monoclinic Mn2ZnS3 in C2/c / vdW-DF2 (remark: not the ground state) / N(E) within ~0.4 eV of EF: 0.498 states/eV per atom / spin polarization near the Fermi level: -24.18 % / largest single-site spin moment (m_max): 4.189 Bohr magnetons
monoclinic TiNiSi4 in P2/c, at 5 GPa / DFT-PBEsol / N(E) within ~0.4 eV of EF: 0.344 states/eV per atom
trigonal TaVCN in P31m, -0.75% uniaxial strain along [11-20] / DFT-r2SCAN / N(E) within ~0.4 eV of EF: 0.600 states/eV per atom / E(ε) − E(0): 0.910 meV atom⁻¹ / σ_uniaxial (tensile > 0): -3.721 GPa
HfZrNb2O8 in P-4m2, +3% biaxial strain in the (001) plane / DFT (LDA) (remark: doubtful) / N(E) within ~0.4 eV of EF: 0.496 states/eV per atom
orthorhombic lanthanum iron oxide (LaFeO3) in Pnma, +2.25% biaxial strain in the (010) plane / DFT-PBEsol / N(E) within ~0.4 eV of EF: 0.546 states/eV per atom / spin polarization near the Fermi level: -58.92 % / largest single-site spin moment (m_max): 2.675 Bohr magnetons / mean biaxial stress (tension positive): 5.993 GPa [measured: unstrained LaFeO3 (Pnma): ordered moment 4.6 μB (for Fe)]
orthorhombic dicobalt germanide (Co2Ge) in Pnma, +2% biaxial strain in the (010) plane / DFT-PBEsol / N(E) within ~0.4 eV of EF: 1.089 states/eV per atom / spin polarization near the Fermi level: -21.64 % / largest single-site spin moment (m_max): 0.575 Bohr magnetons / mean biaxial stress (tension positive): 5.860 GPa
SnC8Si in P1 / GFN1-xTB (tight binding) / N(E) within ~0.4 eV of EF: 0.108 states/eV per atom
Li7Pb2 in Cmmm, -0.75% uniaxial strain along [100] / DFT-PBE / N(E) within ~0.4 eV of EF: 0.198 states/eV per atom
tetragonal CoNi4Si10 in I4/m, at 10 GPa / DFT (LDA) / N(E) within ~0.4 eV of EF: 0.200 states/eV per atom
Cs2K2NCl in Pm / PBE+D3(BJ) / N(E) within ~0.4 eV of EF: 0.506 states/eV per atom
NbRu3O8 in Cmmm, -4.5% uniaxial strain along [100] / SCAN / N(E) within ~0.4 eV of EF: 0.548 states/eV per atom
Mg2LaCu9 in P63/mmc / revPBE / N(E) within ~0.4 eV of EF: 0.421 states/eV per atom
orthorhombic TiPtSi2 in Pmmm, -1.2% uniaxial strain along [010] / DFT-PBE / N(E) within ~0.4 eV of EF: 0.556 states/eV per atom
tetragonal Fe8Co7Ni in P4/mmm, +1% biaxial strain in the (001) plane / DFT-PBE / N(E) within ~0.4 eV of EF: 0.818 states/eV per atom / spin polarization near the Fermi level: -63.32 % / largest single-site spin moment (m_max): 2.780 Bohr magnetons / E(ε) − E(0): 1.424 meV atom⁻¹ / mean biaxial stress (tension positive): 2.035 GPa
orthorhombic lithium nitridoferrate(III) (Li3FeN2) in Ibam, at 4 GPa / RPBE / N(E) within ~0.4 eV of EF: 0.362 states/eV per atom / spin polarization near the Fermi level: -38.58 % / largest single-site spin moment (m_max): 0.804 Bohr magnetons
Pt5Ni3Ge2Si6 in Pm, +2.4% uniaxial strain along [100] / DFT-r2SCAN / N(E) within ~0.4 eV of EF: 0.250 states/eV per atom / E(ε) − E(0): 3.938 meV atom⁻¹ / σ_uniaxial (tensile > 0): 3.616 GPa
hexagonal Hf3CN2 in P6_322 / DFT-PBE / N(E) within ~0.4 eV of EF: 0.273 states/eV per atom
orthorhombic Sn2WMoSe8 in Imm2, -2.4% uniaxial strain along [001] / SCAN / N(E) within ~0.4 eV of EF: 0.214 states/eV per atom
hexagonal W5Mo2N7 in P-6m2, +2% uniaxial strain along [0001] / DFT-r2SCAN / N(E) within ~0.4 eV of EF: 0.514 states/eV per atom / E(ε) − E(0): 5.993 meV atom⁻¹ / σ_uniaxial (tensile > 0): 9.727 GPa
Ta3WC2 in P-3m1, P-3m1 order with 25% unlike pairs / DFT-PBE / N(E) within ~0.4 eV of EF: 0.313 states/eV per atom
trigonal WMoN2 in P3m1, +2% biaxial strain in the (0001) plane / DFT-r2SCAN / N(E) within ~0.4 eV of EF: 0.375 states/eV per atom / mean biaxial stress (tension positive): 13.79 GPa
tetragonal Rh2Ni3Al10 in P4/mmm, +3% biaxial strain in the (001) plane / DFT-PBE / N(E) within ~0.4 eV of EF: 0.419 states/eV per atom / E(ε) − E(0): 18.44 meV atom⁻¹ / mean biaxial stress (tension positive): 6.013 GPa
cubic W4GaS8 in F-43m / DFT (LDA) (remark: doubtful: the average over energy may be far from the value at the Fermi level itself, and can even change the other way) / N(E) within ~0.4 eV of EF: 0.374 states/eV per atom
orthorhombic LuVIn in Fmm2, +1.5% biaxial strain in the (010) plane / DFT-r2SCAN / N(E) within ~0.4 eV of EF: 0.510 states/eV per atom / largest single-site spin moment (m_max): 2.629 Bohr magnetons